{"compound": "Ti4C3O", "space_group": "R-3m", "method": "r²SCAN", "plasma energy (a) [eV]": 4.3, "plasma energy (c) [eV]": 2.5}
{"compound": "Sn3AlZr5", "space_group": "P63/mcm", "method": "r²SCAN", "plasma energy [eV]": 2.8, "root mean square Fermi speed [×10⁶ m/s]": 0.31, "states of both spins at Fermi level [per eV per atom]": 0.67, "electron phonon coupling lambda": 0.48, "transport electron phonon coupling": 0.49, "phonon energy below which half of the transport coupling lies [meV]": 15}
{"compound": "V6RhGa", "space_group": "Pm-3", "method": "r²SCAN", "plasma energy [eV]": 2.9, "root mean square Fermi speed [×10⁶ m/s]": 0.21, "coupling weighted logarithmic mean phonon energy [meV]": 24, "coupling weighted root mean square phonon energy [meV]": 26, "lambda times mean square phonon energy [meV²]": 470, "phonon energy below which half of lambda lies [meV]": 24}
{"compound": "In8Mg3Sr3", "space_group": "Immm", "method": "r²SCAN", "plasma energy [eV]": 3.6, "root mean square Fermi speed [×10⁶ m/s]": 0.65, "states of both spins at Fermi level [per eV per atom]": 0.33, "electron phonon coupling lambda": 0.38, "transport electron phonon coupling": 0.38, "phonon energy below which half of the transport coupling lies [meV]": 9.5}
{"compound": "ZrTaC2", "space_group": "R-3m", "method": "PBEsol + SOC", "plasma energy [eV]": 6.0, "root mean square Fermi speed [×10⁶ m/s]": 0.76, "coupling weighted logarithmic mean phonon energy [meV]": 33, "coupling weighted root mean square phonon energy [meV]": 48, "lambda times mean square phonon energy [meV²]": 1200, "phonon energy below which half of lambda lies [meV]": 27}
{"compound": "gamma-Rh2SrAs2", "method": "r²SCAN", "plasma energy [eV]": 4.2, "root mean square Fermi speed [×10⁶ m/s]": 0.47, "coupling weighted logarithmic mean phonon energy [meV]": 10, "coupling weighted root mean square phonon energy [meV]": 14, "lambda times mean square phonon energy [meV²]": 140, "phonon energy below which half of lambda lies [meV]": 10}
{"compound": "ScNi4Sn", "space_group": "F-43m", "method": "PBEsol + SOC", "plasma energy [eV]": 2.8, "root mean square Fermi speed [×10⁶ m/s]": 0.25, "states of both spins at Fermi level [per eV per atom]": 0.65, "electron phonon coupling lambda": 0.39, "transport electron phonon coupling": 0.39, "phonon energy below which half of the transport coupling lies [meV]": 12}
{"compound": "Co2CrGa", "space_group": "Fm-3m", "method": "GGA-PBEsol", "plasma energy (carriers by spin, majority) [eV]": 2.5, "states at Fermi level (carriers by spin, majority) [per eV per atom]": 0.96, "electron phonon coupling lambda (carriers by spin, majority)": 0.44, "transport electron phonon coupling (carriers by spin, majority)": 0.59, "plasma energy (carriers by spin, minority) [eV]": 0.50, "states at Fermi level (carriers by spin, minority) [per eV per atom]": 0.023}
{"compound": "ZrTiSbP", "space_group": "P63mc", "method": "r²SCAN", "plasma energy [eV]": 2.3, "root mean square Fermi speed [×10⁶ m/s]": 0.36, "states of both spins at Fermi level [per eV per atom]": 0.29, "electron phonon coupling lambda": 0.15, "transport electron phonon coupling": 0.17, "phonon energy below which half of the transport coupling lies [meV]": 25}
{"compound": "D0a Cu3Ti", "method": "r²SCAN", "plasma energy (a) [eV]": 3.4, "plasma energy (b) [eV]": 4.7, "plasma energy (c) [eV]": 3.1}
{"compound": "CoYC2", "space_group": "Amm2", "method": "r²SCAN", "plasma energy [eV]": 2.1, "root mean square Fermi speed [×10⁶ m/s]": 0.25, "coupling weighted logarithmic mean phonon energy [meV]": 34, "coupling weighted root mean square phonon energy [meV]": 46, "lambda times mean square phonon energy [meV²]": 550, "phonon energy below which half of lambda lies [meV]": 31}
{"compound": "Au4ScY", "space_group": "P4/mmm", "method": "r²SCAN", "plasma energy [eV]": 4.4, "root mean square Fermi speed [×10⁶ m/s]": 0.66, "coupling weighted logarithmic mean phonon energy [meV]": 11, "coupling weighted root mean square phonon energy [meV]": 15, "lambda times mean square phonon energy [meV²]": 42, "phonon energy below which half of lambda lies [meV]": 9.5}